Calculated properties

## clean c-TaN(100) with a distorted structure, surface Ta atom (bonded to 5 N, and to O of the adsorbate; 0.6 Å below the adsorbate-free surface's top heavy atom; one of 2 alike) beside reacted EtCOOH (split into C3H5O2 (on Ta) and H (on Ta)), coverage 0.65 × 10¹⁴ cm⁻²
PBEsol ΔSCF on r2SCAN+rVV10 geometries results
remark: its lab check passed, but had no case like this; the thin slab distorts; the surface is metastable, as it has a lower form; the slab is probably too thin, so it may be 0.4 eV off; its calibration, in a metal, may not carry over; other products may be lower
Ta 4f7/2 BE (vs. EF, one-point calibration to experiment): 23.76 eV